PBE+D3(BJ) run on W₃S₄Se₂ [Cm], atomically thin sheet, number of layers: 4 (remark: doubtful) finished: CBM depth below vacuum = 3.40 eV